Calculated properties

According to rev-vdW-DF2 on r2SCAN+rVV10 geometries, the reaction Si-H + HF → Si-F + H2 of one molecule with one Si-H bond in amorphous Si₄₆N₃₂C₂₆H₂₈ (SiCN:H, [H] = 21 at.%) (lowest among the bonds of this kind examined) (remark: barely checked against measurements; the glass is a bond-switching model; this glass's gap and easiest reactions may be those of defects; probably about 0.2 eV too low, to judge by coupled cluster on molecules; a higher saddle may lie on the way) has an E(TS) − E(free molecule) − E(empty glass) of 0.34 eV. According to optB88-vdW//r2SCAN+rVV10, the reaction O-H* + Hf(NMe2)4 → O-Hf(NMe2)3* + HNMe2 (Hf(NMe2)4 = tetrakis(dimethylamido)hafnium) at a full inhibitor layer of (dimethylamino)trimethylsilane (bound by SiMe3(NMe2) + H* → SiC3H9* + C2H7N; 2.7 per nm²), less one molecule per cell, on amorphous Al₂O₃ with 7.2×10¹⁴ OH/cm² (in-plane cell area 1.11 nm²) (remark: not checked against measurements; one patch of a glass that a learned potential made; the slab has a lower form) has a transition-state level, with the zero of energy at the separated reactants of -0.93 eV, an activation barrier from the adsorbed state of 0.44 eV, a reaction energy before product desorption, relative to the separated reactants of -1.66 eV and a reaction energy from the separated reactants to the separated products of -1.59 eV. At the ωB97M-V//r2SCAN+rVV10 level, the reaction O-H* + HfCl4 → O-HfCl3* + HCl at a full inhibitor layer of bis(dimethylamino)dimethylsilane (bound by SiMe2(NMe2)2 + H* → SiC4H12N* + C2H7N; 2.3 per nm²) on hydroxylated monoclinic ZrO₂(1̄11) facet bearing 4.5 bridging OH groups per square nanometer (in-plane cell area 1.33 nm²) (remark: not checked against measurements; a higher saddle may lie on the way; from a constrained structure, not a true saddle; the reference layer relaxed to a lower form; the true top may be higher) shows a transition-state level, with the zero of energy at the separated reactants of 2.22 eV, an activation barrier from the adsorbed state of 2.63 eV and a ΔE‡ shift of the TS level by the inhibitor (inhibited − uninhibited, best site on each) of 4.63 eV. At the optB88-vdW//r2SCAN+rVV10 level, the reaction MoCp2H2 → MoH2(C5H5)* + C5H5* (MoCp2H2 = bis(cyclopentadienyl)dihydridomolybdenum) at a full inhibitor layer of aniline (bound by aniline → C6H6N* + ½ H2; 4.5 per nm²) on bare TiN(100) surface (in-plane cell area 1.78 nm²) (remark: not checked against measurements; from a constrained structure, not a true saddle; the inhibitors move aside, over an unknown barrier) shows a transition-state level, with the zero of energy at the separated reactants of 3.80 eV and a ΔE‡ shift of the TS level by the inhibitor (inhibited − uninhibited, best site on each) of 5.75 eV. At the PBE0-D3(BJ) on r2SCAN+rVV10 geometries level, the reaction Si-Si + HF → Si-F + H-Si of one molecule with one Si-Si bond in amorphous hydrogenated silicon with 10 at.% hydrogen content (simulated as H₁₂Si₁₀₈) (local geometry of one bond chosen for a low-lying saddle point: length 2.45 Å, target Si attached to 4 Si, departing Si attached to 4 Si at 102°, 114° and 118° relative to the bond) (remark: barely checked against measurements; a learned potential made the glass; other bonds change too; some cells of the glass have a lower form; probably about 0.2 eV too low, to judge by coupled cluster on molecules; the highest of 4 saddles; a higher saddle may lie on the way) shows an E(TS) − E(free molecule) − E(empty glass) of 0.76 eV. At the r2SCAN+rVV10 level, the reaction MoO2(acac)2 → MoO2(acac)* + acac* (MoO2(acac)2 = bis(acetylacetonato)dioxomolybdenum) on clean W(110) (in-plane cell area 1.48 nm²) (remark: this method missed its lab check on barriers; a higher saddle may lie on the way; other bonds change too) shows a transition-state level, with the zero of energy at the separated reactants of -5.49 eV. According to optB88-vdW//r2SCAN+rVV10, the reaction [C6H5N]H* + Hf(NMe2)4 → [C6H5N]Hf(NMe2)3* + HNMe2 (Hf(NMe2)4 = tetrakis(dimethylamido)hafnium) at a full inhibitor layer of aniline (bound by aniline + OH* → C6H6N* + H2O; 3.8 per nm²), less one molecule per cell, on disordered RuO2 layer on Ru(0001), with 3.8 OH per nm² (a model of ruthenium's native oxide) (1.57 nm² cell) (remark: not checked against measurements; its electronic state is in doubt; one patch of a glass that a learned potential made) has a transition-state level, with the zero of energy at the separated reactants of -0.24 eV, an activation barrier from the adsorbed state of 1.04 eV, a reaction energy before product desorption, relative to the separated reactants of -1.42 eV and a reaction energy from the separated reactants to the separated products of -1.15 eV. At the rev-vdW-DF2//r2SCAN+rVV10 level, the reaction HfCp(NMe2)3 → C11H22HfN3* + H* (by C-H scission; HfCp(NMe2)3 = (cyclopentadienyl)tris(dimethylamido)hafnium) at a full inhibitor layer of 1,2,4-triazole (bound by triazole → C2H3N3*; 3.8 per nm²) on bare Ru(0001) (1.57 nm² cell) (remark: not checked against measurements) shows a transition-state level, with the zero of energy at the separated reactants of 0.45 eV, an activation barrier from the adsorbed state of 1.22 eV, a ΔE‡ shift of the TS level by the inhibitor (inhibited − uninhibited, best site on each) of 2.79 eV and a reaction energy before product desorption, relative to the separated reactants of 0.27 eV. At the PBE0-D3(BJ) on r2SCAN+rVV10 geometries level, the reaction Si-C + H2 → Si-H + H-C of one molecule with one Si-C bond in OSG (SiCOH) with a Si-CH₂-Si to Si-O-Si ratio of 1:3 (Si₃₂C₁₆O₄₈H₃₂ cell) (3-bond average, typical sites) (remark: barely checked against measurements; the glass is a bond-switching model; probably about 0.2 eV too low, to judge by coupled cluster on molecules) shows an E(TS) − E(free molecule) − E(empty glass) of 2.95 eV and an activation energy relative to the molecule's lowest-energy state next to the bond of 3.06 eV. At the r2SCAN on r2SCAN+rVV10 geometries level, the reaction Si-O + H2 → Si-H + H-O of one molecule with one Si-O bond in phosphosilicate glass with one P to eight Si (modelled as Si32P4O74) (at one 1.63 Å bond picked for a low transition state, with the attacked Si bonded to 4 O, and the leaving O to 2 Si at an angle of 132° to the bond) (remark: barely checked against measurements; the glass is a bond-switching model; probably about 0.2 eV too low, to judge by coupled cluster on molecules) shows an E(TS) − E(free molecule) − E(empty glass) of 2.20 eV and an activation energy relative to the molecule's lowest-energy state next to the bond of 2.25 eV. According to r2SCAN+rVV10, the reaction [C8H17S]* + Ru(EtCp)2 → EtCp* + [C8H17S]Ru(EtCp) (Ru(EtCp)2 = bis(ethylcyclopentadienyl)ruthenium) at a full inhibitor layer of 1-octanethiol (bound by OctSH → C8H17S* + ½ H2; 6.1 per nm²), less one molecule per cell, on clean Cu(111) (in-plane cell area 1.48 nm²) (remark: not checked against measurements; a higher saddle may lie on the way; an inhibitor lifts off the surface, over an unknown barrier; from a constrained structure, not a true saddle; includes a rearrangement of the surface; the top may be a constrained point on the way into the layer) has a transition-state level, with the zero of energy at the separated reactants of 2.22 eV. At the r2SCAN on r2SCAN+rVV10 geometries level, the reaction Si-O + H2O → Si-OH + H-O of one molecule with one Si-O bond in organosilicate glass (SiCOH) with CH3/Si = 1 (Si₂₂C₂₂O₃₃H₆₆ model) (lowest among the bonds of this kind examined) (remark: barely checked against measurements; the glass is a bond-switching model; probably about 0.2 eV too low, to judge by coupled cluster on molecules) shows an E(TS) − E(free molecule) − E(empty glass) of 1.19 eV. According to r2SCAN+rVV10, the etch step (*N)SiF3 + HF(g) + NH3(g) → *NH + NH3(g) + SiF4(g) (HF breaking the last Si-N back bond, with NH3 as the proton's relay; once the site has reacted with 2 HF) on (0001) surface of β-Si₃N₄ terminated by OH (6.0 nm⁻²) and NH (6.0 nm⁻²) (A_cell = 1.50 nm²) (remark: this method missed its lab check on barriers; the surface is metastable, as it has a lower form) has a transition-state energy minus the sum of the isolated reactant energies of -0.47 eV, a reverse barrier from an intermediate of 1.59 eV and an overall energy barrier (largest increase from any state to a subsequent one, including desorption) of 1.45 eV. At the r2SCAN+rVV10 level, the reaction Si-O + H2O → Si-OH + H-O of one molecule with one Si-O bond in amorphous SiO2 of ordinary density, built by bond switching (at one 1.63 Å bond picked for a low transition state, with the attacked Si bonded to 4 O, and the leaving O to 2 Si at an angle of 130° to the bond) (remark: barely checked against measurements; the glass is a bond-switching model; probably about 0.2 eV too low, to judge by coupled cluster on molecules) shows an E(TS) − E(free molecule) − E(empty glass) of 0.34 eV and an activation energy relative to the molecule's lowest-energy state next to the bond of 0.65 eV. At the rev-vdW-DF2 on r2SCAN+rVV10 geometries level, the reaction Si-O + H2O → Si-OH + H-O of one molecule with one Si-O bond in amorphous Al₂SiO₅ network (at one Si–O–Al linkage of 113° chosen for a low-energy product, scissile bond 1.61 Å, 4 O around the attacked Si, 1 Si and 1 Al around the leaving O) (remark: barely checked against measurements; a learned potential made the glass; other bonds change too; probably about 0.2 eV too low, to judge by coupled cluster on molecules; the search is unsure in glasses with a metal; the highest of 2 saddles; a higher saddle may lie on the way) shows an E(TS) − E(free molecule) − E(empty glass) of 0.29 eV. According to r2SCAN on r2SCAN+rVV10 geometries, the reaction Ge-S + H2O → Ge-OH + H-S of one molecule with one Ge-S bond in amorphous GeS₂ network (single reaction site chosen for low ETS and low E_product, 2.14 Å bond, first shell of attacked Ge: 3 S, of leaving S: 2 Ge, θ(Ge–S–Ge) = 100°) (remark: barely checked against measurements; a learned potential made the glass; probably about 0.2 eV too low, to judge by coupled cluster on molecules; the attacked bond doesn't fully break) has an E(TS) − E(free molecule) − E(empty glass) of 0.00 eV and an activation energy relative to the molecule's lowest-energy state next to the bond of 1.26 eV.